{"formula": "monoclinic Y₂O₃", "expt.": "Y2O3 (Ia-3): formation enthalpy = -1906.7 kJ/mol, or -3.9523 eV/atom", "xc": "r2SCAN+D3(BJ)-ATM", "remark": "doubtful: it includes the strain energy of another functional's geometry", "formation energy [eV/atom]": -3.90}
{"formula": "trigonal Cu₂GeTe₃", "sg": "P31m", "expt.": "Cu2GeTe3 (phase not stated): formation enthalpy = -92 kJ/mol (298 K, EMF)", "xc": "PET-OMat-S (machine-learned potential)", "formation energy [eV/atom]": -0.06}
{"formula": "Cs2NaAsBr6", "sg": "Fm-3m", "xc": "MACE-MPA-0 (machine-learned potential)", "formation energy [eV/atom]": -1.39}
{"formula": "monoclinic ordered CsHgBrI₁.₅Cl₀.₅", "sg": "Pm", "xc": "PBEsol+D3(BJ)", "remark": "doubtful: it includes the strain energy of another functional's geometry", "formation energy [eV/atom]": -1.20}